Computed values

With LDA, we obtain for Ca<sub>3</sub>CuN<sub>2</sub>O in #123 (+3% [001] uniaxial strain) a mean density of states in a window of roughly ±0.2 eV centred on E<sub>F</sub> of 0.497 states/eV per atom, a strain energy of 8.858 meV per atom and a stress along the uniaxial loading direction (positive for tension) of 6.338 GPa. With PBEsol, we obtain for Mg4GaPb5 in P4/mmm (on the lattice of Mg4GaSn5) a mean density of states in a window of roughly ±0.2 eV centred on E<sub>F</sub> of 0.391 states/eV per atom. Calculations on Cu1 Mg1 O2 in I4mm with LDA yield a mean density of states in a window of roughly ±0.2 eV centred on E<sub>F</sub> of 0.184 states/eV per atom, an average Fermi velocity of 6.393 10⁵ m/s, a c<sub>11</sub> of 282.3 GPa, a c<sub>12</sub> of 88.64 GPa, a c<sub>13</sub> of 17.91 GPa and a c<sub>33</sub> of 37.51 GPa. Calculations on ZrTi<sub>3</sub>Si<sub>3</sub>Ge in #6 (applied [100]–[010] shear of +1.8%) with vdW-DF3-opt1 yield a mean density of states in a window of roughly ±0.2 eV centred on E<sub>F</sub> of 0.391 states/eV per atom. Calculations on AlB<sub>2</sub> in #191 (applied [11-20]–[1-100] shear of +3.6%) with PBEsol yield a mean density of states in a window of roughly ±0.2 eV centred on E<sub>F</sub> of 0.124 states/eV per atom, a strain energy of 8.294 meV per atom and a tangential stress of 8.539 GPa. With BLYP, we obtain for W<sub>6</sub>PtAl in #200 (remark: doubtful) a mean density of states in a window of roughly ±0.2 eV centred on E<sub>F</sub> of 0.402 states/eV per atom. Calculations on Sc<sub>2</sub>Se<sub>3</sub> in #71 (in the unit cell of Ag<sub>2</sub>Se<sub>3</sub>) with r2SCAN yield a mean density of states in a window of roughly ±0.2 eV centred on E<sub>F</sub> of 0.641 states/eV per atom. With r2SCAN, we obtain for MgScInAl in #47 a mean density of states in a window of roughly ±0.2 eV centred on E<sub>F</sub> of 0.306 states/eV per atom and an average Fermi velocity of 7.619 10⁵ m/s. Calculations on CdSr2IrO5 in Immm with LDA yield a mean density of states in a window of roughly ±0.2 eV centred on E<sub>F</sub> of 0.330 states/eV per atom. With r2SCAN, we obtain for HfPt<sub>2</sub>Se<sub>5</sub>Te in #156 ((0001) in-plane biaxial strain of -1.5%) (remark: doubtful: the average over energy may be far from the value at the Fermi level itself, and can even change the other way) a mean density of states in a window of roughly ±0.2 eV centred on E<sub>F</sub> of 0.103 states/eV per atom. With LDA, we obtain for YFeGa in #129 a mean density of states in a window of roughly ±0.2 eV centred on E<sub>F</sub> of 0.822 states/eV per atom. Calculations on FeCoNi2B4 in Pm (+3% uniaxial strain along [100], other dimensions held) with r2SCAN yield a mean density of states in a window of roughly ±0.2 eV centred on E<sub>F</sub> of 0.427 states/eV per atom, a strain energy of 10.56 meV per atom and a stress along the uniaxial loading direction (positive for tension) of 13.89 GPa. Calculations on Fe<sub>5</sub>Ga<sub>2</sub>Pb in #139 with TASK yield a mean density of states in a window of roughly ±0.2 eV centred on E<sub>F</sub> of 0.565 states/eV per atom, a spin polarization near E<sub>F</sub> of -59.03 % and a maximum local spin moment of 2.958 μB. With r²SCAN+rVV10, we obtain for MoSe<sub>2</sub> in #12 (in the unit cell of MoTe<sub>2</sub>) a mean density of states in a window of roughly ±0.2 eV centred on E<sub>F</sub> of 0.405 states/eV per atom. With LDA, we obtain for MnAgIn<sub>2</sub>Te<sub>4</sub> in #121 ((001) in-plane biaxial strain of +3%) a mean density of states in a window of roughly ±0.2 eV centred on E<sub>F</sub> of 0.353 states/eV per atom, a spin polarization near E<sub>F</sub> of -74.09 % and a maximum local spin moment of 3.749 μB. Calculations on Hf<sub>3</sub>NbMn<sub>4</sub> in #47 with PBEsol yield a mean density of states in a window of roughly ±0.2 eV centred on E<sub>F</sub> of 1.026 states/eV per atom.